Mg2Sc2Pd3Pt9 [I4/mmm]
functional: MACE-MPA-0 (machine-learned potential)
bulk modulus B: 161 GPa

TiV3C2P2 [P3m1], neutral N in an interstitial position (N_i), 32-atom cell, chemical potentials of the pure elements
functional: PET-MAD-S 1.6 (machine-learned potential)
formation enthalpy: 2.07 eV

NbIr2 [P-1]
functional: PBEsol+DMFT
maximum long-time d-shell magnetic moment in the paramagnetic phase: 0.069 Bohr magnetons
largest unscreened (instantaneous) d-shell local moment: 1.693 Bohr magnetons
quasi-particle mass in units of the bare band mass: 1.031

RuCu3Al8 [Pm-3m], Li dopant on a Cu site (LiCu), 1 out of 6
functional: PBEsol
ΔE_sub: 1.22 eV

LaZnNiGe2 [I-4m2]
functional: PBEsol
remark: without LO-TO splitting
highest-frequency Γ mode without LO–TO splitting: 242 cm⁻¹

MnGa2O4 [I-4]
functional: PBEsol
maximum site-projected spin moment: 4.090 Bohr magnetons
observed: MnGa2O4 (spinel, Fd-3m): ordered moment = 3.6 μB (for Mn, Mn2+ on tetrahedral A sites, neutron diffraction)

ordered Ba0.5Sr1.5Au2Sn [C2]
functional: r2SCAN
ρ: 8.377 g/cc
mean nearest-neighbour (NN) spacing: 3.023 Å
unit-cell edge length a: 8.000 Å
cell parameter along the b axis: 9.260 Å
lattice constant c: 8.004 Å
angle β between the conventional lattice vectors a and c: 107.6 deg

SrCa3Sn4O12 [Pm]
functional: HSE06
unit-cell edge length a: 5.561 Å
cell parameter along the b axis: 7.940 Å
lattice constant c: 5.691 Å

CdBiO3 [R3]
functional: HSE06
theoretical electronic band gap: 1.90 eV

TiPt7 [I4/mmm]
functional: r2SCAN
average DOS within approximately ±0.2 eV of the Fermi level: 0.835 states/eV per atom

Pt3TiTeSe7 [Cm], sheet, 1 layer
functional: r²SCAN+D3(BJ)
energy of cleavage: 0.39 J/m^2

ordered In0.8Ga0.2N [Imm2], (100) face, slab thickness = 6.9 Å
functional: HSE06
electron affinity (EA): 4.32 eV

ordered Hf0.5Ti0.5F3 [Fm-3m]
functional: OFR2
average DOS within approximately ±0.4 eV of the Fermi level: 0.452 states/eV per atom
spin polarization near the Fermi level: 99.88 %
maximum site-projected spin moment: 1.573 Bohr magnetons

YVO4 [I4_1/amd], Nb dopant on an Y site (Nb_Y), 1 out of 6
functional: M06
theoretical largest gap near EF: 3.581 eV
theoretical ε(lowest unoccupied) − ε(highest occupied): 1.216 eV
observed: undoped YVO4 (I41/amd): band gap = 3.8 eV

MnPd6Al [P4/mmm], neutral Al-on-Mn antisite, 32-atom cell, from the pure elements
functional: PBEsol
formation enthalpy: -1.70 eV

V2Se3 [P2_1/m], (010) face, slab thickness = 8.2 Å
functional: PBEsol
γ_surf: 0.94 J/m^2